Ga₂RuMg₈ [C2/m, monoclinic] was studied in r2SCAN, where its universal anisotropy index (5G_V/G_R + K_V/K_R − 6) equals 0.84.
Within r2SCAN with HSE06 band edges, F_O in strontianite (SrCO₃) (Wyckoff position 4c at (0.1, 0.25, 0.59)) (remark: further charges may be stable) is found to have a (+/−) thermodynamic transition level above the valence band edge of 3.48 eV and a (+/−) thermodynamic transition level below the conduction band edge of 2.97 eV.
Ta_Zr in NZP-type RbZr₂P₃O₁₂ (in the growth regime where the defect forms most readily) was studied in r2SCAN with HSE06 band edges, where its formation energy (E_F = E_g/2) equals -0.58 eV.
Within r2SCAN + spin-orbit coupling, ZnO [P6₃mc, hexagonal] (remark: The undoped crystal's own electrons and holes change the coefficient by 10 μV/K or more up to 10¹⁸ per cm³ at 900 K, and the second set's often at heavier doping and lower temperature too. Those values hang on the gap, and on giving electrons and holes the same relaxation time. r2SCAN usually makes a gap too narrow. HSE06 gives these bands a gap of 2.45 eV) is found to have an intrinsic Seebeck coefficient along the a axis at 600 K of -784 uV/K and a S_c (undoped, 600 K) of -823 uV/K.
Within r2SCAN, Ag7Au2Al2 [C2/m] is found to have a zz component of the Au electric-field-gradient tensor in its principal axis system of -17.3 ×10²¹ V/m², an EFG asymmetry parameter η at the Au site of 0.51, an absolute value of eQV_zz/h at the gold nucleus of 228 MHz and a highest ν_NQR(Au) of 119 MHz.
Within DD-RSH-CAM, a vanadium-for-Si substitution in α-Si₃N₄ (Wyckoff position 6c at (0.08, 0.51, 0)) (remark: this method failed its lab check on such levels) is found to have a (+/0) thermodynamic transition level above the valence band edge of 1.40 eV and a (−/2−) thermodynamic transition level below the conduction band edge of 1.05 eV.
Within HSE06 + spin-orbit coupling, holes in NbNiTe5 [Cmcm] is found to have a thermopower at 300 K for a doping level of 1e+18 cm⁻³ of 0 uV/K, a thermopower at 300 K for a doping level of 1e+19 cm⁻³ of 0 uV/K and a thermopower at 300 K for a doping level of 1e+20 cm⁻³ of 0 uV/K.
PuGdBa₂O₆ [Fm3̄m, cubic] was studied in r2SCAN, where its Pu–O nearest-neighbor distance equals 2.13 angstrom, its Gd–O nearest-neighbor distance equals 2.25 angstrom and its Ba–O nearest-neighbor distance equals 3.10 angstrom.
Within HSE06, the (v_Al–N_O) defect complex in rhombohedral perovskite AlLaO₃ (remark: N_O–v_Al(+5) may not be converged; the host may rearrange around N_O–v_Al(+4)) is found to have a (5+/4+) thermodynamic transition level above the valence band edge of 0.59 eV and a (5+/4+) thermodynamic transition level below the conduction band edge of 4.87 eV.
Ba5Zn4 [C2/m] was studied in r2SCAN, where its ρλ along the worst axis equals 147 ×10⁻¹⁶ Ω m².
F_O in Nb₂Ba₂O₇ [Cmc2₁, orthorhombic] (under growth conditions most conducive to the defect, on the 4a site at (0, 0.3, 0.21)) was studied in r2SCAN with HSE06 band edges (remark: further charges may be stable), where its formation energy (E_F = E_g/2) equals -0.92 eV.
Ga₂CuPtCa [P4/nmm, tetragonal] was studied in r2SCAN, where its zz component of the Pt electric-field-gradient tensor in its principal axis system equals -4.09 ×10²¹ V/m² and its EFG asymmetry parameter η at the Pt site equals 0.00.
Al₂MgSe₄ [I4̄2m, tetragonal] was studied in r2SCAN and r2SCAN+rVV10 (remark: signs depend on the cell's orientation), where its bare electronic contribution to r63 equals 0.93 pm/V and its bare electronic contribution to r41 equals 0.99 pm/V.
Ti3Mn3GeSi2 [P-62m] was studied in r2SCAN, where its Curie–Weiss θ equals 502 K.
Within r2SCAN, IrCoSrAs₂ [I4̄m2, tetragonal] is found to have an absolute value of eQV_zz/h at the cobalt nucleus of 7.94 MHz, a highest ν_NQR(Co) of 1.70 MHz, a zz component of the Ir electric-field-gradient tensor in its principal axis system of 8.34 ×10²¹ V/m², an EFG asymmetry parameter η at the Ir site of 0.05, an absolute value of eQV_zz/h at the iridium nucleus of 165 MHz and a highest ν_NQR(Ir) of 82.3 MHz.
NpSr₂Cs₃Se₆ [C2/m, monoclinic] was studied in r2SCAN+rVV10 shifted to the HSE06 gap, where its refractive index at 35° from [001] at a wavelength of 589 nm equals 2.45, its refractive index at 589 nm in a direction 52° from the a axis equals 2.55 and its real part of the refractive index for E ∥ b at 589 nm equals 3.03.